DFT results

r2SCAN on r2SCAN+rVV10 geometries predicts that intact adsorbed CH2 on bare Ru(0001) (coverage 0.99 per nm²) has a WF after adsorption of 4.83 eV.